Computed values

structurally distorted (100)-oriented cubic TaN with a bare surface, surface Ta atom (bonded to 5 N, and to F of the adsorbate; 0.5 Å below the adsorbate-free surface's top heavy atom) beside reacted CF3 (split into CF2 (on Ta) and F (on Ta)), adsorbed at an areal density of 0.65/nm² by PBEsol ΔSCF on r2SCAN+rVV10 geometries (remark: its lab check passed, but had no case like this; the thin slab distorts; the surface is metastable, as it has a lower form; the slab is probably too thin, so it may be 0.4 eV off; its calibration, in a metal, may not carry over; other products may be lower) → binding energy of the Ta 4f7/2 photoemission line (zero at the Fermi level, calibrated using one measured line) 24.11 eV